crystal; case; functional; remark; result
2H-aluminium nitride; Nᵢ center, charge -2, spin 1/2, about Cs symmetry, nucleus: Al with 4 N at 1.77 to 1.90 Å, 3.1 Å from the atom with the most spin; PBEsol on HSE06 geometries; "this charge is never the stable one; the sign means little, as η is near 1"; ²⁷Al nuclear quadrupole coupling constant (NQCC) -10.6 MHz
reaction BC* → B* + C* on Si-terminated tetragonal MoSi2(112); -; harmonic transition-state theory on optB88-vdW//rev-vdW-DF2; "the same calculation in rev-vdW-DF2 missed its lab check on barriers; the surface itself rearranges; an adsorbed atom has sunk below the surface; the saddle has no imaginary mode on a rigid slab"; 300 °C reverse rate constant per site at unit coverages, log10(k/s⁻¹) 4.4